Calculated properties

r2SCAN molecular dynamics run on (100) surface of TiN, initially bare, with 5.6 hydrogen atoms added per square nanometer, recoil ejection of TiH from the surface, kick along the outward normal to the group TiH as a whole, which has 4 Ti-N and 1 Ti-H bonds to the surface and whose Ti lies 2.19 Å below the highest atom, 0.71 nm² cell at 0 K, one trajectory after a recoil of 8.847 eV finished: F_restoring on TiH at t = 102.74 fs = 0.58 eV/Å, F_restoring on TiH at t = 131.24 fs = 0.25 eV/Å